## rock-salt BaTe (Fm-3m, No. 225)
r²SCAN results
density: 4.945 g/cm³
mean distance to the nearest neighbour: 3.543 Å
lattice constant a: 7.087 Å
mean distance from the Te site to its 6 nearest neighbours: 3.543 Å
experimental value: density = 5.13 g/cm³ (298 K), a = 6.99 Å (rock-salt, 298 K)

## CoNiGeSi (P21, No. 4)
GGA-PBE results
volume: 12.0 Å³ per atom

## gallium nitride GaN (P63/mmc, No. 194)
rVV10 results
lattice constant a: 3.228 Å
lattice constant c: 7.088 Å
density: 4.348 g/cm³
mean distance to the nearest neighbour: 1.864 Å
shortest distance from N to its first shell of neighbours: 1.864 Å
longest distance from N to its first shell of neighbours: 1.864 Å
experimental value: GaN (wurtzite, P63mc): density = 6.15 g/cm³

## lithium strontium gallium telluride Li3SrGaTe4 (P-43m, No. 215)
SevenNet-0+D3(BJ) (machine-learned potential) results
volume: 30.7 Å³ per atom

## WTi3O8 (C2/m), +2% biaxial strain in the (001) plane
GGA-PBEsol results
density of states within about 0.4 eV of the Fermi level: 0.560 states/eV per atom

## ordered HfSi0.5Ge0.5 (Pmmm, No. 47)
GGA-PBE results
lowest optical phonon at the zone centre (negative if imaginary): 73.01 cm⁻¹

## ordered AlP0.5As0.5 (R3m, No. 160), +1% biaxial strain parallel to (0001), zero out-of-plane strain
GFN1-xTB (tight binding) results
energy relative to the unstrained cell: 2.184 meV/atom
mean in-plane stress, positive in tension: 1.586 GPa

## hafnium molybdenum oxide HfMoO4 (Cmmm, No. 65)
GGA-PBEsol results
density: 7.908 g/cm³
mean distance to the nearest neighbour: 2.029 Å
lattice constant a: 6.668 Å
lattice constant b: 6.677 Å
lattice constant c: 3.192 Å
mean distance from the Mo site to its 6 nearest neighbours: 2.025 Å

## zirconium molybdenum silicide ZrMoSi2 (R-3m, No. 166)
GGA-PBE results
elastic constant C13: 125.6 GPa
elastic constant C33: 162.7 GPa
elastic constant C44: 94.99 GPa
Drude plasma energy (mean over directions): 3.708 eV
Drude plasma energy (in the basal plane): 4.203 eV
Drude plasma energy (along c): 2.431 eV

## ordered Hf0.5Ti0.5Ge (Pmma, No. 51), -2.4% uniaxial strain parallel to [001]
GGA-PBE results
calculated band gap: 0.00 eV

## Hf4C3N (Pm-3m, No. 221)
PET-MAD-S 1.6 (machine-learned potential) results
longitudinal speed of sound in a polycrystal: 5.952 km/s
transverse speed of sound in a polycrystal: 3.700 km/s
elastic Debye temperature: 526.6 K

## HgZnS2 (P3m1), -1.6% uniaxial strain along [0001]
GGA-PBE results
remark: without LO-TO splitting
highest zone-center phonon: 313 cm⁻¹